Simulation summary

[HSE06+D3(BJ)] Nb3W9S16Cl2Te6 (space group P3), close pair (remark: doubtful: it includes the strain energy of another functional's geometry): pair interaction energy (negative = attractive) = 1.105 eV
[r2SCAN-L] Al4BaSeS6 (space group P1, #1), far pair (remark: doubtful: it includes the strain energy of another functional's geometry): pair interaction energy (negative = attractive) = -0.019 eV
[HSE06] Hg5GaMg2Te8 (space group P1, #1), close pair (remark: doubtful: it includes the strain energy of another functional's geometry): pair interaction energy (negative = attractive) = 0.306 eV
[TM] Sc7Y7Te2Se12 (space group P1, #1), close pair (remark: doubtful: it includes the strain energy of another functional's geometry): pair interaction energy (negative = attractive) = -0.041 eV
[LDA] Ge3Bi12Si2Te19 (space group P31m, #157), far pair (remark: doubtful: it includes the strain energy of another functional's geometry): pair interaction energy (negative = attractive) = -0.075 eV
[HSE06] Pt7ZnSc4 (space group P1, #1), close pair (remark: doubtful: it includes the strain energy of another functional's geometry): pair interaction energy (negative = attractive) = 0.585 eV
[MACE-MPA-0 (machine-learned potential)] CoAl7Pd4 (space group Immm, #71), close pair: pair interaction energy (negative = attractive) = -0.121 eV
[r²SCAN] Ti3Ba3PO8 (space group Cm, #8), close pair (remark: doubtful): pair interaction energy (negative = attractive) = -4.133 eV